Compound  Space group  Case  Theory  Remark  ²⁹Si isotropic hf coupling (A_xx + A_yy + A_zz)/3 [MHz]  b(²⁹Si) (A∥ = a + 2b) [MHz]
4H-carborundum  P6_3mc, no. 186  iron dopant on a silicon site (FeSi), 4H polytype, charge +1, spin 3/2, on the hexagonal site of Si, about C3v symmetry, nucleus: Si with 4 C at 1.87 to 1.91 Å, 3.09 Å from the atom with the most spin, mean of 6 alike  hybrid DFT (HSE06)  the ground state is unsure; the isotropic part lacks core polarization  -9.90  -0.67
diamond cubic elemental silicon  -  sulfur on a lattice site next to a monovacancy (SSi–VSi), charge +1, spin 1/2, about Cs symmetry, nucleus: Si with 3 Si at 2.36 to 2.48 Å, 3.66 Å from the atom with the most spin, mean of 2 alike  hybrid DFT (HSE06)  the isotropic part lacks core polarization  -37.9  -2.38
beta-trisilicon tetranitride  -  titanium dopant on a silicon site next to a nitrogen vacancy (TiSi–VN), charge -2, spin 1/2, on the N site with 3 Si at a mean 1.74 Å, about Cs symmetry, nucleus: Si with 3 N at 1.78 to 1.81 Å, 2.57 Å from the atom with the most spin, mean of 2 alike  DD-PBE0 on HSE06 geometries  the isotropic part lacks core polarization  75.2  -2.10